Simulation summary

According to r²SCAN, a defect pair of a C substitutional on O and a Ga substitutional on Hf in HZO in No. 7 (polar orthorhombic phase, Hf and Zr in alternate (001) planes, charge +3, at a 3-fold site of O, C1 symmetry, local vibrational mode: the 3rd highest of 4) (remark: its lab check passed, but had no case like this; the structure may be metastable in r2SCAN) has a vibrational frequency in the harmonic approximation of 888 1/cm and a harmonic LVM frequency (defect carbon as ¹³C instead of ¹²C) of 867 1/cm.

According to rev-vdW-DF2, the band of the bend of CH bonded to two C and Rh (mixed with the C-C stretch of CH bonded to two C and Rh; the 3rd highest in wavenumber of 6 such; 2 modes per cell) at the reacting site after the step RuCp2 → Ru(C5H5)* + C5H5* on clean Rh(111) surface (1.0 nm² cell) (remark: such values missed their lab check in r2SCAN+rVV10; the product may have lower forms) has an intensity-weighted mean harmonic frequency of 1024 1/cm.

According to GGA-PBEsol, the band of the rock of CH3 bonded to C (the 3rd highest in wavenumber of 4 such; 2 modes per cell) at the reacting site before the step ZnEt* → Zn* + Et* (earlier: ZnEt2 dissociates at its bond to Et) on clean Ru(0001) surface (1.0 nm² cell) (remark: such values missed their lab check in r2SCAN+rVV10) has an intensity-weighted mean harmonic frequency of 977 1/cm.

According to r2SCAN+rVV10, the band of the O-H stretch of hydrogen-bonded OH bonded to Ga and In (the higher in wavenumber of 2 such; one mode per cell) at the reacting site before the step O-H* + O-WF5* → (O)2WF4* + HF (earlier: WF6 binds at O-H and loses F as HF) on OH-terminated amorphous InGaZnO4 (6.9 OH nm⁻²) (1.2 nm² cell) (remark: such values missed their lab check in r2SCAN+rVV10; one small patch, and a learned potential made the glass) has a vibrational frequency in the harmonic approximation of 3639 1/cm and a vibrational wavenumber in the harmonic approximation with hydrogen exchanged for deuterium of 2650 1/cm.

According to r2SCAN+rVV10, the band of the rock of CH3 bonded to C (mixed with the O-C stretch of CH2 bonded to C and O; C-C stretch of CH3 bonded to C; the 2nd highest in wavenumber of 3 such; one mode per cell) at the reacting site after the step O-H* + Hf(OEt)4 → O-Hf(OEt)3* + EtOH on alpha-cristobalite SiO2 (101) surface carrying 4.9 × 10¹⁴ single silanols/cm² (1.6 nm² cell) (remark: such values missed their lab check in r2SCAN+rVV10; the product may have lower forms) has a vibrational frequency in the harmonic approximation of 1115 1/cm.

At the PBEsol at r2SCAN's lattice level, a defect pair of a B substitutional on Si and a Si-on-Hf antisite defect in hafnon (hafnium silicate) (charge -1, Cs symmetry, local vibrational mode: the highest of 3, mostly of atoms other than the defect's B, in a phonon gap) (remark: its lab check passed, but had no case like this) shows a harmonic wavenumber for a supercell of 96 lattice sites with single-k-point sampling of 819 1/cm.

According to r2SCAN+rVV10, the band of the C-O stretch of CO bonded to Mo (the 2nd highest in wavenumber of 3 such; one mode per cell) at the reacting site after the step Mo(CO)6 → Mo(CO)5* + CO* on bare W(110) (1.1 nm² cell) (remark: such values missed their lab check in r2SCAN+rVV10; the product may have lower forms) has a vibrational frequency in the harmonic approximation of 2066 1/cm.

At the rev-vdW-DF2 level, the band of the bend of OH bonded to two Hf (the highest in wavenumber of 4 such; 2 modes per cell) at the reacting site after the step O-H* + O-HfCl3* → (O)2HfCl2* + HCl (earlier: HfCl4 binds at O-H and loses Cl as HCl; one surface proton had also moved) on hydroxylated m-HfO2(001) (7.6 μ-OH per nm²) (1.1 nm² cell) (remark: such values missed their lab check in r2SCAN+rVV10; the product may have lower forms) shows an intensity-weighted mean harmonic frequency of 1142 1/cm.

According to RPBE at r2SCAN's lattice, a defect pair of a C substitutional on P and a Sn substitutional on In in zinc-blende indium phosphide (charge 0, C3v symmetry, local vibrational mode: the 2nd highest of 2, 2-fold degenerate) has a harmonic wavenumber for a supercell of 64 lattice sites with single-k-point sampling of 499 1/cm.

At the rev-vdW-DF2 level, the band of the antisymmetric Si-C stretch of CH3 bonded to Si (mixed with the rock of CH3 bonded to Si; 2 modes per cell) at the reacting site before the step Cl* + SiMe3* → SiMe3Cl (earlier: SiMe3Cl dissociates at its bond to Cl) on bare Ir(111) (1.0 nm² cell) (remark: such values missed their lab check in r2SCAN+rVV10) shows an intensity-weighted mean harmonic frequency of 655 1/cm.

According to r2SCAN+rVV10, a gain peak (mostly the umbrella of CH3 bonded to Si) in the infrared difference spectrum (after less before, reacting groups only, field normal to the surface, 20 cm-1 line width) of the step O-H* + SiMe3(NMe2) → O-SiMe3* + HNMe2 on (0001)-oriented hexagonal La2O3 with a hydroxylated surface (OH coverage: 10.0 nm⁻²) (1.2 nm² cell) (remark: such values missed their lab check in r2SCAN+rVV10; one of several forms of this termination; the product may have lower forms) has a vibrational frequency in the harmonic approximation of 1264 1/cm.

At the r²SCAN level, Hf on Y's site next to interstitial O in cubic Y2O3 in Ia-3 (charge -2, C1 symmetry, local vibrational mode: the highest of 3, mainly a stretch of Hf-O) (remark: its lab check passed, but had no case like this) shows a vibrational frequency in the harmonic approximation of 685 1/cm, a harmonic vibrational frequency with ¹⁸O substituted for ¹⁶O at the defect O atom of 675 1/cm and a harmonic wavenumber after ¹⁶O → ¹⁸O isotope substitution at an O site 2.53 Å from the defect O atom of 675 1/cm.

According to GGA-PBEsol, the band of the antisymmetric Mo-F stretch of F bonded to Mo (mixed with the bend of OH bonded to two Al; the higher in wavenumber of 2 such; 2 modes per cell) at the reacting site after the step O-H* + MoF6 → O-MoF5* + HF on hydroxylated α-Al2O3(0001), with 15.3 bridging OH per nm² (1.4 nm² cell) (remark: such values missed their lab check in r2SCAN+rVV10; the product may have lower forms; less sure, as it couples to atoms that were held) has an intensity-weighted mean harmonic frequency of 607 1/cm.

According to PBEsol at r2SCAN's lattice, a defect pair of a N self-interstitial and a N self-interstitial in wurtzite aluminum nitride in No. 186 (charge +1, C1 symmetry, local vibrational mode: the highest of 3, shared by the defect's N and N) has a vibrational frequency in the harmonic approximation of 1274 1/cm.

At the GGA-PBEsol level, the band of the antisymmetric C-H stretch of CH2 bonded to C and three Mo (one mode per cell) at the reacting site after the step ZnEt2 → ZnEt* + Et* on bare Mo(110) (1.1 nm² cell) (remark: such values missed their lab check in r2SCAN+rVV10; the product may have lower forms) shows a vibrational frequency in the harmonic approximation of 2549 1/cm.

At the r²SCAN level, a defect pair of a B substitutional on Ga and a P substitutional on N in α-gallium nitride (charge 0, Cs symmetry, local vibrational mode: the 7th highest of 7, mostly of atoms other than the defect's B, in a phonon gap) (remark: its lab check passed, but had no case like this) shows a vibrational frequency in the harmonic approximation of 405 1/cm and a harmonic local-mode frequency with boron-10 substituted for the defect's boron-11 atom of 406 1/cm.

According to r2SCAN+rVV10, the band of the bend of CH bonded to two C and Si (mixed with the bend of CH bonded to two C; C-C stretch of CH bonded to two C; the highest in wavenumber of 3 such; one mode per cell) at the reacting site after the step Si-H* + CoCp2 → Si-C5H5* + CoH(C5H5) on H-passivated Si(100)-2×1 surface made up of H–Si–Si–H dimers (1.2 nm² cell) (remark: the product may have lower forms) has a vibrational frequency in the harmonic approximation of 1230 1/cm and a vibrational wavenumber in the harmonic approximation with hydrogen exchanged for deuterium of 992 1/cm.

At the r²SCAN level, a C interstitial in cubic gallium arsenide (charge 0, Cs but nearly C2v symmetry, local vibrational mode: the 2nd highest of 2) (remark: the ground state's spin is unsure) shows a vibrational frequency in the harmonic approximation of 716 1/cm, a harmonic wavenumber for a supercell of 64 lattice sites with single-k-point sampling of 706 1/cm and a harmonic LVM frequency (defect carbon as ¹³C instead of ¹²C) of 690 1/cm.

According to RPBE at r2SCAN's lattice, a defect pair of a N substitutional on O and a Sr substitutional on Zr in baddeleyite (zirconia) (charge -1, at a 3-fold site of O, C1 symmetry, local vibrational mode: the only one, mainly a stretch of O-N) (remark: its lab check passed, but had no case like this; may lie within the host's longitudinal optical band) has a vibrational frequency in the harmonic approximation of 824 1/cm.

According to PBEsol at r2SCAN's lattice, a defect pair of a P substitutional on Ge and a P substitutional on Si in zinc-blende SiGe (an ordered alloy, charge 0, C3v symmetry, local vibrational mode: the only one, 2-fold degenerate) has a harmonic wavenumber for a supercell of 64 lattice sites with single-k-point sampling of 439 1/cm.

At the PBEsol at r2SCAN's lattice level, a defect pair of a Cu substitutional on Zn and a S substitutional on O in wurtzite zinc oxide in No. 186 (charge +2, C1 symmetry, local vibrational mode: the 2nd highest of 3 found about its light atoms, in a phonon gap) (remark: its lab check passed, but had no case like this) shows a vibrational frequency in the harmonic approximation of 293 1/cm.

At the rev-vdW-DF2 level, the band of the C-C stretch of CH bonded to two C (mixed with the bend of CH bonded to Al and two C; bend of CH bonded to two C and Ru; the 4th highest in wavenumber of 4 such; one mode per cell) at the reacting site after the step RuCp2 → Ru(C5H5)* + C5H5* on bare Al(111) (1.1 nm² cell) (remark: such values missed their lab check in r2SCAN+rVV10; the product may have lower forms) shows a vibrational frequency in the harmonic approximation of 996 1/cm.

According to RPBE at r2SCAN's lattice, C on O's site next to Si on Ga's site in β-Ga2O3 in C2/m (charge 0, at a 3-fold site of O and a 4-fold site of Ga, C1 symmetry, local vibrational mode: the 3rd highest of 4) (remark: its lab check passed, but had no case like this; may lie within the host's longitudinal optical band) has a vibrational frequency in the harmonic approximation of 829 1/cm.

At the PBEsol at r2SCAN's lattice level, a H interstitial in zirconium silicate in No. 141 (charge -1, C2h symmetry, local vibrational mode: the 2nd highest of 2, a bend or wag of H across its bonds to Si and Si) shows a vibrational frequency in the harmonic approximation of 1343 1/cm.